First-principles data

InGaZnO4 in the amorphous state, O atom (bonded to 1 In, 1 Ga and 2 Zn; 3.40 Å from the defect) at an O vacancy holding one H (charge +1; as H on metal; the missing O was bonded to 2 In and 2 Zn; nearest metals In at 2.0 Å, Zn at 2.2 Å, Zn at 2.2 Å, In at 2.6 Å and Zn at 3.2 Å) by DFT-r2SCAN (remark: such values missed their lab check; a learned potential made the glass) => quadrupole coupling C_Q of ¹⁷O -3.08 MHz, field-gradient asymmetry η 0.36